First-principles data

r²SCAN+rVV10+SOC gives NbWTe4 [P-3m1, trigonal] a density of states within about 0.4 eV of the Fermi level of 0.443 states/eV per atom. HSE predicts that a neutral missing O atom (site 1 of 5) in Ba4Hf3TiO12 [Amm2, orthorhombic] (40-atom cell, μi = μi(pure element)) (remark: doubtful: it includes the strain energy of another functional's geometry) has a defect formation energy of 6.99 eV. rVV10 predicts that SrMgBiI [R-3m] has an elastic constant C13 of 13.58 GPa, an elastic constant C33 of 28.90 GPa, an elastic constant C44 of 11.49 GPa and a Poisson's ratio (Hill average) of 0.268. r²SCAN gives CuI2Cl [P21/m] a density of 4.777 g/cm³, a mean distance to the nearest neighbour of 2.432 Å, a lattice constant a of 4.032 Å, a lattice constant b of 12.16 Å, a lattice constant c of 5.132 Å and a β of the conventional cell of 102.8 °. HSE predicts that a Pd8Au(100) slab [I4/mmm, tetragonal] (film 12.4 angstroms in thickness) (remark: doubtful) has a density of states within about 0.2 eV of the Fermi level of 1.182 states/eV per atom. HSE gives a Hf substitutional on Ca (next to 3 Ir and 10 Sn) in Ca2RuIrSn4 [Amm2, orthorhombic] (sublattice concentration 1/8) a substitution energy of 0.79 eV. r²SCAN+D3(BJ)-ATM gives PdAu3Cu2Sn8 [Pm, monoclinic] a density of states within about 0.4 eV of the Fermi level of 0.358 states/eV per atom. PET-OMAD-S (machine-learned potential) gives a NbMoO4(100) slab [I-4m2, tetragonal] (film 6.0 angstroms in thickness) a surface energy of 1.26 J/m2. WC predicts that CdZn2SSe2 [Cm] has a calculated band gap of 1.08 eV. r²SCAN predicts that a Pd5Zn4Al(110) slab [P4/mmm, tetragonal] (film 8.6 angstroms in thickness) has a calculated band gap of 0.00 eV. PET-MAD-S 1.6 (machine-learned potential) predicts that the (10-10) surface of CsSnBi [P63mc] (7.9 Å film) has a surface energy of 0.40 J/m2. r²SCAN predicts that a neutral Cr-on-W antisite in WCrMn4 [F-43m, cubic] (24-atom simulation cell) has a mean outward shift of the defect site's first shell of neighbours of -0.032 Å and a largest shift of a host atom of 0.039 Å. PBEsol+D3 predicts that a neutral missing K atom in KBe4As3 [P4/mmm, tetragonal] (32-atom simulation cell) (remark: doubtful) has a net spin moment of the cell of 0.000 μB and a largest spin moment on one atom of 0.000 μB. OFR2 predicts that manganese mononitride [I4/m, tetragonal] has a density of states within about 0.2 eV of the Fermi level of 0.699 states/eV per atom. HSE gives a CuAlSTe(010) slab [Cc, monoclinic] (film 15.9 angstroms in thickness) an electron affinity of 3.75 eV. HSE gives SrTcO3 [Imma, orthorhombic] a density of states within about 0.4 eV of the Fermi level of 0.527 states/eV per atom. r²SCAN gives a neutral missing Si atom in pentacopper silicide [P-62m, hexagonal] (36-atom supercell, Si-rich conditions) a defect formation energy of 1.40 eV. GGA-PBEsol gives BaCu2Ga5 [Immm, orthorhombic] a density of states within about 0.2 eV of the Fermi level of 0.333 states/eV per atom, a shear modulus (Hill average) of 39.64 GPa, a Young's modulus (Hill average) of 99.85 GPa, a Poisson's ratio (Hill average) of 0.259, a longitudinal speed of sound in a polycrystal of 4.184 km/s and a transverse speed of sound in a polycrystal of 2.385 km/s. HSE12s gives a Ca3Mg2In3(010) slab [Immm, orthorhombic] (film 4.9 angstroms in thickness) a calculated band gap of 0.00 eV. r²SCAN gives the (110) surface of Pt5Zn [P4/mmm] (9.7 Å film) a work function of 5.49 eV. r²SCAN+rVV10 predicts that a neutral Cu vacancy (6-fold site) in Mn3Cu3Se8 [R-3m] (28-atom cell, from the pure elements) (remark: doubtful: it includes the strain energy of another functional's geometry) has a defect formation energy of 1.40 eV. r²SCAN predicts that an IrCo4(001) slab [I4/mmm, tetragonal] (film 8.5 angstroms in thickness) has a net moment of 1.64 μB/atom. rev-vdW-DF2 predicts that an Au substitutional on Zn in chalcopyrite zinc tin arsenide (sublattice concentration 1/8) has a calculated gap between filled and empty levels of 0.000 eV. optB88-vdW gives an atomically thin sheet of ordered ReS0.5Se1.5 [P-1, triclinic] (2 layers thick) an ionization energy of 5.42 eV. BLYP gives SrNi2Mg3 [P6/mmm, hexagonal] a density of states within about 0.4 eV of the Fermi level of 0.562 states/eV per atom. rSCAN predicts that P substituting for N in Mo2AlN [P63/mmc] (25% P) has a density of states within about 0.4 eV of the Fermi level of 0.575 states/eV per atom. GGA-PBEsol gives an Y2IrNiAl(100) slab [Imm2, orthorhombic] (film 8.3 angstroms in thickness) a work function of 3.56 eV. Experiment gives undoped GeS2 (amorphous) an optical gap of 3.15 eV. TASK gives an In substitutional on Ge in germanium disulfide [P42/nmc, tetragonal] (sublattice concentration 1/18) a calculated widest gap near the Fermi level of 2.145 eV and a calculated gap between filled and empty levels of 0.000 eV. HSE gives a film, in (100) orientation, of Ba3Pd7In2 (thickness ≈ 14 Å, indices referred to the ordered cell, Mg substituted for the outermost In) (remark: doubtful: a label or description may not fit the structure that was computed) a work function of 3.11 eV. r²SCAN+D3(BJ)-ATM predicts that Sr4BiTe2Br [I4/mmm] (remark: doubtful) has a mean electron mass of 0.37 m_e. MACE-MPA-0 (machine-learned potential) gives a neutral missing Ni atom in orthorhombic MnNiGe (24-atom cell, μi = μi(pure element)) a defect formation energy of 1.07 eV. r²SCAN predicts that Ca4AuZn [P4/mmm, tetragonal] has a lattice constant a of 3.677 Å, a lattice constant c of 13.27 Å, a density of 3.910 g/cm³, a mean distance to the nearest neighbour of 3.135 Å and a shortest distance between two atoms of 3.120 Å.